Calculated properties

1. monoclinic H2FePO5 (C2/c, #15), N substitutional on O (next to 2 H), 5% N: GW (G₀W₀@r2SCAN) (remark: not the ground state) theoretical maximum gap around the Fermi energy 1.651 eV, theoretical E_gap (HOMO-LUMO) 1.651 eV
2. monoclinic HfIn2Cl2Br4 (001) (C2/m, #12), 11.9 Å film: HISS theoretical smallest valence-to-conduction band gap at the same k-point 4.282 eV